a-SiO₂, surface OH number density = 4.1 per nm², etch step (*O)2Si(OH)2 + HF(g) + NH3(g) → (*O)2SiF(OH) + H2O(g) + NH3(g) (HF replacing OH, with NH3 as the proton's relay), at a site where one Si atom starts bonded to O at 1.60, O at 1.63, O at 1.64, O at 1.64 Å, 1.45 nm² cell; HSE06-D3(BJ)//r2SCAN+rVV10 (remark: not checked against measurements; one patch of a glass that a learned potential made; one site of one small amorphous model; the surface is metastable, as it has a lower form); reaction energy from the separated reactants to the separated products: -0.19 eV; ΔE_rxn (separated reactants → separated products, most favourable site found): -0.27 eV; final-state energy before desorption, relative to the separated reactants: -1.03 eV; energy required to desorb both product molecules into the gas phase: 0.83 eV